DFT results

Calculations on the (Ca_Al–Hf_Al) defect complex in wurtzite AlN (charge +1, spin 1/2, about C1 symmetry, nucleus: N with 4 Al at 1.85 to 1.90 Å, 2.76 Å from the atom with the most spin) with r2SCAN on HSE06 geometries (remark: in a test radical the isotropic part was over 25% off the all-electron value) yield a ¹⁴N isotropic hyperfine coupling constant of 5.63 MHz and a ¹⁴N anisotropic hyperfine constant b (A∥ = a + 2b) of 4.11 MHz. Calculations on the (As_N–Zn_Ga) defect complex in hexagonal GaN (charge 0, spin 1/2, about Cs symmetry, nucleus: N with 3 Ga at 1.92 to 1.93 Å and 1 Zn at 1.96 Å, 3.25 Å from the atom with the most spin, mean of 2 alike) with HSE06 yield a ¹⁴N isotropic hyperfine coupling constant of 7.72 MHz, a ¹⁴N anisotropic hyperfine constant b (A∥ = a + 2b) of 3.86 MHz, a ¹⁴N quadrupole coupling constant e²qQ/h of -0.69 MHz, a η of 0.55, a net unpaired spin inside the atomic Voronoi polyhedron of 0.071 electrons and a PAW-sphere s spin population of the atom of 0.004 electrons.